Simulation summary

An O atom (bonded to 3 Ga; 2.92 Å from the defect) at an O vacancy with one H 2.1 Å away (charge -1; as H on metal; the missing O was bonded to 3 Ga; the metals nearest to the vacant site are Ga at 1.5 Å, Ga at 1.7 Å, Ga at 2.5 Å, Ga at 3.5 Å and Zn at 3.5 Å) in amorphous Ga-Zn-O with Ga:Zn = 5:1 was studied in r²SCAN (remark: such values missed their lab check; a learned potential made the glass; metals trap two of the electrons), where its quadrupole coupling C_Q of ¹⁷O equals 6.19 MHz and its field-gradient asymmetry η equals 0.32.